First-principles data

| compound | space group | system | theory | remark | result |
|---|---|---|---|---|---|
| low-cristobalite SiO₂(101) (single-silanol coverage: 4.9 nm⁻²) | - | band of the C-C stretch of CH bonded to two C and Hf (the higher in wavenumber of 2 such; 2 modes per cell) at the reacting site before the step O-Hf(C5H5)(NMe2)(OH)* + H2O → O-Hf(C5H5)(OH)2* + HNMe2 (earlier: HfCp(NMe2)3 binds at O-H and loses NMe2 as HNMe2, then H2O replaces the grafted group's NMe2 with OH, releasing HNMe2), 1.6 nm² surface cell | r2SCAN+rVV10 | such values missed their lab check in r2SCAN+rVV10 | intensity-weighted average harmonic wavenumber 1388 cm-1; harmonic wavenumber after deuteration (H → D) 1358 cm-1 |
| InP | - | Cd_In-Si_In pair, charge 0, atom: P with 1 Si at 2.26 Å, 2 In at 2.60 Å and 1 Cd at 2.61 Å, 2.3 Å from the defect | r2SCAN ΔSCF | such values missed their lab check, which had only other elements; one k-point can split like atoms by about 0.3 eV | EB(P 2p) − EB(P 2p, perfect crystal) 0.21 eV; P 2p initial-state CLS vs. defect-free bulk 0.14 eV; final-state relaxation contribution to the P 2p BE shift from the perfect-lattice value 0.07 eV |
| Si₀.₅Ge₀.₅(100)(2×1) surface with one chlorine atom bonded to each end of every dimer | - | surface Cl atom (bonded to Mo of the adsorbate; 0.8 Å below the adsorbate-free surface's top heavy atom) beside reacted MoO2Cl2 (turned into Cl3MoO2 (with Cl from the slab, on Si)), θ = 0.82 nm⁻² | r2SCAN+rVV10 | one random arrangement of the alloy; other products may be lower | length of the Cl-Mo bond to the adsorbed species 2.36 Å |
| the aqueous conversion of [Ru(C2H3O2)2(OH)(H2O)3] (octahedral, doublet, ligand bound by 2 carboxyl O) to [Ru(C2H3O2)2(OH)(H2O)2] (octahedral, doublet, ligand bound by 3 carboxyl O) | - | balanced by liquid water; ligand, in any protonation state: acetate | r2SCAN-D4/SMD//B3LYP-D4 with no outer waters | not checked against measurements | Gibbs energy change under standard-state conditions at 25 °C 19.7 kJ mol⁻¹ |
| one H atom captured in an O vacancy in a-InGaMgO_x (In:Ga:Mg = 1:1:1) | - | - | HSE06 (relaxed in HSE06) | a learned potential made the glass; not checked against measurements; leaves out levels buried in the valence band; some of its traps are shallow in r2SCAN, and may ionise in a larger cell | SD over sites of the filled KS defect level, q = -1 0.24 eV |
| H₂O₂ on Rh(111) in the presence of preadsorbed Cp (1.9 × 10¹⁴ cm⁻²) | - | supercell area of 1.57 nm² | rev-vdW-DF2 | - | shortest O–Rh bond length between adsorbate and surface 2.29 Å; d_max(O-H) within the adsorbate 1.01 Å; r(O–O) within the adsorbate 1.50 Å |
| non-crystalline SnO₂ | - | one Kr atom, at one cell's bottleneck, in a ring of 6 Sn and 6 O atoms, centred 1.59 Å from the nearest atom of the undisturbed glass, closest contact Kr to O 2.48 Å, at the transition state | r2SCAN+rVV10 | a learned potential made the glass; bonds of the glass change; a lower path may be missing | ω_harm of the guest (highest mode, fixed host) 220 cm-1; guest harm. vib. freq. (2nd highest, glass fixed) 180 cm-1 |
| TaSi2 | P6222 | free-standing 1.61 nm thick (10-10) film, 23 atomic layers, both faces Si-terminated and cut 0.66 Å above the next Si layer, 300 K, current along [1-210] | PBEsol + non-self-consistent spin-orbit coupling on rescaled r2SCAN geometries | not checked against measurements | ballistic-limit G/W (chemical potential shift Δμ = -0.2 eV) 4.25 G₀/nm; ballistic-limit G/W (chemical potential shift Δμ = -0.1 eV) 4.54 G₀/nm; ballistic-limit G/W (chemical potential shift Δμ = +0.1 eV) 4.68 G₀/nm; ballistic-limit G/W (chemical potential shift Δμ = +0.2 eV) 4.21 G₀/nm |
| SiH₃CH₂CHCH₂_ad → CH₂CHCH₂_ad + SiH₃_ad on NiSi(010) (Ni/Si-term., b < a < c) | - | - | optB88-vdW//rev-vdW-DF2 | the same calculation in rev-vdW-DF2 missed its lab check; a much lower path may exist | ETS − EIS, with the adsorbed reactant as initial state 1.49 eV; transition-state level on the energy profile, with the gas-phase reactant as zero -1.01 eV |
| (010) surface of YF₃ | - | reaction Y* + 3 F* + 2 PMe3(g) → Y vacancy + YF3(PMe3)2(g) at a top Y atom (originally bonded to 8 F), 1.66 nm² supercell | RPBE//r2SCAN+rVV10 | not checked against measurements | ΔE_rxn per atom removed (overall reaction) 2.08 eV |
| [Co(C₆H₄O₇)(H₂O)₃]⁻(aq) | - | octahedral, singlet, ligand bound by 1 alcohol O and 2 carboxyl O; ligand, in any protonation state: citrate | B3LYP-D4/C-PCM with 12 explicit outer waters | - | mean Co–O bond length to the ligand's alcohol group 1.834 Å; average bond distance between Co and the carboxyl O of the ligand 1.883 Å; mean Co–O(aqua) distance 1.970 Å; total number of HBs donated to the outer solvating waters 5; number of solute–outer water hydrogen bonds with the solute as acceptor 8 |
| Ge(001)-(2×1) with no spectator adsorbates around the reaction site | - | reaction SiH2Cl* → SiH2* + Cl* (decomposition of an adsorbed fragment; the group's Cl moves to a surface Ge atom that is three or more bonds from its site, and its Si atom bonds to a surface Ge atom that is two bonds from its site) at the two atoms of one dimer (Ge-SiH2Cl and Ge-Cl), 2.56 nm² supercell | transition-state theory on rev-vdW-DF2//r2SCAN+rVV10 | r2SCAN+rVV10 missed its lab check on barriers; a higher saddle may lie on the way; a state with two lone dangling bonds may have a lower, spin-polarized form; other bonds change too; the reference surface relaxed to a lower form | log10 of the rate constant in s⁻¹ at 300 °C 2.0 |
| monoclinic ZrO2 | P21/c | Tc on Zr's site, net spin 2 μB at charge -1 and 1 μB at charge -2 | DFT-r2SCAN | the spin is unsure; this method missed its lab check | E(2-/-) - E_VBM 3.98 eV; E_CBM - E(2-/-) 0.18 eV |
| amorphous InGaZnO₄ (a-InGaZnO₄) | - | Zn atom (bonded to 4 O; to 5 O without the defect; 3.60 Å from the defect) at an O vacancy with one H 2.3 Å away (charge -1; as H on metal; the missing O was bonded to 3 In and 1 Ga; the metals nearest to the vacant site are In at 1.9 Å, In at 1.9 Å, Ga at 2.1 Å, In at 2.6 Å and Ga at 3.6 Å) | HSE06 on r2SCAN geometries | such values missed their lab check; a learned potential made the glass; it may ionize in a larger cell; metals trap two of the electrons, and in HSE06 such forms are almost never as stable as charge +1 | ⁶⁷Zn quadrupolar coupling constant C_Q 30.6 MHz |
| amorphous Ga₂O₃ (a-Ga₂O₃) | - | O atom (neighbours Ga at 1.75 Å (which has 3 O), Ga at 1.81 Å (4 O); 2.66 Å from the defect) at an O vacancy (charge +2; the missing O was bonded to 3 Ga; nearest metals Ga at 2.4 Å, Ga at 2.5 Å, Ga at 2.7 Å, Ga at 3.1 Å and Ga at 3.7 Å), spectral broadening 1 eV, measured ZnO peak used as the energy calibration standard | r2SCAN with a full core hole | not checked against measurements; a learned potential made the glass; includes a lasting rearrangement of the glass | cross section at the 1st of 4 maxima in the O K-edge NEXAFS spectrum 0.52 Mb; σ_abs at O K-edge peak 2 of 4 0.70 Mb; O K-edge XANES intensity at the top of peak 3 of 4 (as a cross section) 1.01 Mb; O K-edge XAS peak cross-section (peak 4 of 4) 0.63 Mb |
| amorphous In-Ga-O with In:Ga = 2:1 | - | O atom (bonded to 3 In; 3.73 Å from the defect) at interstitial H (charge +1; as a hydroxyl; nearest metals In at 2.3 Å, In at 2.5 Å, In at 2.8 Å, In at 2.8 Å and In at 2.8 Å) | DFT-r2SCAN | not checked against measurements; a learned potential made the glass; without the cell's charged background, about 0.2 eV higher per unit of positive charge; with the core hole its sign may differ | initial-state ΔBE(O 1s) vs. the O mean in the defect-free film -0.47 eV; ΔEB(O 1s, initial state) with respect to the same site in the defect-free cell -0.05 eV |
| non-crystalline Hf₂Si₂O₅N₂ | - | reaction Si-O + H2 → Si-H + H-O of one molecule with one Si-O bond, one 1.61 Å Si–O bond chosen for a low transition state, attacked Si bonded to 3 O and 1 N, leaving O bonded to 1 Si and 1 Hf at 97° to the bond | rev-vdW-DF2 on r2SCAN+rVV10 geometries | not checked against measurements; a learned potential made the glass; other bonds change too; the search is unsure in glasses with a metal | ΔE(free molecule + empty glass → pre-reaction complex) 0.52 eV |
| GaP | P63mc | cleavage on the (10-10) plane, wurtzite structure, cut between atomic planes 2.22 Å apart, with Ga and P outermost on both sides | HSE06 on r2SCAN geometries | not checked against measurements | relaxed W_sep (1×1 cell, total for the two surfaces) 1.481 J/m2 |
| 4H-SiC | - | C_Si-P_Si pair, Si(k) and Si(k) sites, total magnetization 0 μ_B (q = +1) and 1 μ_B (q = 0) | DD-r2SCAN | one charge is never the lowest (negative U); from an extrapolated curve; such barriers missed their lab check, and real ones can be far lower | classical electron-capture energy barrier from the crossing of the configuration-coordinate curves, initial charge +1 0.19 eV; Eb (Marcus), electron capture, q = +1 0.09 eV; Marcus-theory energy barrier to hole capture, initial charge 0 0.71 eV |
| Al replacing Si near the interface of Si₃N₄ on the polar Al₀.₂₅Ga₀.₇₅N surfaces | - | 1.7 Å into the a-Si₃N₄ layer from interface 1 with the (0001) metal face of Al₀.₂₅Ga₀.₇₅N, bonded to 4 N | TASK | one site in one model; one charge is only metastable; the glass itself may hold the carrier; the same calculation in HSE06 missed its lab check | trap energy ET − EV for the 0/-1 transition, with respect to the Al₀.₂₅Ga₀.₇₅N valence band 0.44 eV |
| the reaction Pt(CH3)2(CO)2* → Pt(CH3)2(CO)* + CO* on Pt(111) | - | - | harmonic transition-state theory on optB88-vdW//rev-vdW-DF2 | the same calculation in rev-vdW-DF2 missed its lab check on barriers | log10 of the forward rate constant in s⁻¹ at 200 °C 12.0; log10 of the forward rate constant in s⁻¹ at 300 °C 12.2; log10 of the forward rate constant in s⁻¹ at 400 °C 12.4; log10 of the site-normalized backward rate constant in s⁻¹ at unit coverages, 300 °C 9.7; log10 of the reactive sticking coefficient at 300 °C 0.0 |
| pristine TiN(100) | - | one impact of a neutral 5 eV F atom, at normal incidence, lateral offsets 1.08 Å from N at the top and 1.12 Å from Ti 0.2 Å down from the top, surface at 0 K | RPBE on r2SCAN geometries | not checked against measurements; one trajectory, not a mean | irreversible energy change: relaxed slab with the F and all ejecta at rest, over the untouched slab and the free projectile -5.04 eV |
| ML NbOBr₂ (structure type: NbOI₂) | - | +2% uniaxial strain, metal-oxygen chain axis, other axis fixed, relaxed from polar start | DFT-PBEsol | not checked against measurements | in-plane 2D stress along the metal–oxygen chain direction (positive = tensile) 1.81 N/m; in-plane 2D stress along the halogen-bridged direction (positive = tensile) 0.12 N/m |
| (001)-oriented rock-salt MgO/ZnO superlattice | - | 3/1 cation-plane stacking, zero stress, P4/mmm symmetry | DD-PBE0 on r2SCAN+rVV10 geometries | not checked against measurements | calculated E_gap 5.59 eV |